First-principles data

Formula; Space group; Functional; Result
CrMnOsAl; F-43m; r2SCAN meta-GGA; "density 9.88 g/cm³; energy above competing phases 80 meV/atom; cohesive energy 4.80 eV/atom; states at Fermi level 0.58 per eV per atom"
KVF3; P6_3/mmc; r2SCAN meta-GGA; "density 3.24 g/cm³; energy above competing phases 100 meV/atom; cohesive energy 4.63 eV/atom"
FeCrO4; Cmmm; r2SCAN+U; "density 4.86 g/cm³; energy above competing phases 115 meV/atom; states at Fermi level 0.07 per eV per atom"
Tl2SnTe2; Cm; r2SCAN+rVV10; "density 7.83 g/cm³; energy above competing phases 24 meV/atom; cohesive energy 2.93 eV/atom"